First-principles data

amorphous InGaZnO4 of low density (5.24 g/cm³), O atom (neighbours Ga at 1.81 Å (which has 2 O), Zn at 1.95 Å (4 O), Zn at 1.96 Å (4 O); 2.84 Å from the defect) at an O vacancy holding one H (charge -1; as H on metal; the missing O was bonded to 2 Ga and 1 Zn; nearest metals Ga at 1.7 Å, Ga at 1.8 Å, Zn at 3.1 Å, Zn at 3.3 Å and In at 3.4 Å); r2SCAN ΔSCF (remark: not checked against measurements; a learned potential made the glass; metals trap two of the electrons, and in HSE06 such forms are almost never as stable as charge +1; without the cell's charged background, about 0.2 eV higher per unit of positive charge); O 1s binding energy relative to the average for oxygen in the defect-free film -0.37 eV